formula  theory  remark  result
amorphous hafnium titanium oxide (Hf0.61Ti0.39O2)  r2SCAN with HSE06's shift  a learned potential made the glass  computed Tauc-plot optical bandgap 4.309 eV; n at 633 nm 2.224
amorphous Ge–Te–Se (30 at.% Ge, 43 at.% Te and 27 at.% Se)  r2SCAN with HSE06's shift  a learned potential made the glass; this method failed a lab check: Tauc gap, between like materials  computed Tauc-plot optical bandgap 0.788 eV
amorphous Sb31Ge29Te27Se13  r2SCAN with HSE06's shift  a learned potential made the glass; this method failed a lab check: Tauc gap, between like materials  computed Tauc-plot optical bandgap 0.426 eV
amorphous AlBaOx (Al:Ba = 75:25)  r2SCAN with HSE06's shift  a learned potential made the glass  computed Tauc-plot optical bandgap 5.538 eV; n at 633 nm 1.693
amorphous HfZrZnOx (Hf:Zr:Zn = 67:25:8)  r2SCAN with HSE06's shift  a learned potential made the glass  computed Tauc-plot optical bandgap 5.239 eV; n at 633 nm 2.108
amorphous SiBAlOx (Si:B:Al = 67:21:12)  r2SCAN with HSE06's shift  a learned potential made the glass  computed Tauc-plot optical bandgap 7.532 eV; n at 633 nm 1.484
amorphous Si51Al27B22 oxynitride with 5% N  r2SCAN with HSE06's shift  a learned potential made the glass  computed Tauc-plot optical bandgap 6.524 eV; n at 633 nm 1.526
amorphous Ge27As25Te29Se19  r2SCAN with HSE06's shift  a learned potential made the glass; this method failed a lab check: Tauc gap, between like materials  computed Tauc-plot optical bandgap 0.736 eV
amorphous SiMgZnAlOx (Si:Mg:Zn:Al = 64:14:14:8)  r2SCAN with HSE06's shift  a learned potential made the glass  computed Tauc-plot optical bandgap 5.325 eV; n at 633 nm 1.558
amorphous SiBTiOx (Si:B:Ti = 50:31:19)  r2SCAN with HSE06's shift  a learned potential made the glass  computed Tauc-plot optical bandgap 5.065 eV; n at 633 nm 1.594
amorphous Sn–Ge–Se (13 at.% Sn, 49 at.% Ge and 38 at.% Se)  r2SCAN with HSE06's shift  a learned potential made the glass; this method failed a lab check: Tauc gap, between like materials  computed Tauc-plot optical bandgap 0.589 eV
amorphous Si-Ca-O-N (cation ratio Si:Ca = 60:40, N/(N+O) = 0.19)  r2SCAN with HSE06's shift  a learned potential made the glass  computed Tauc-plot optical bandgap 5.566 eV; n at 633 nm 1.704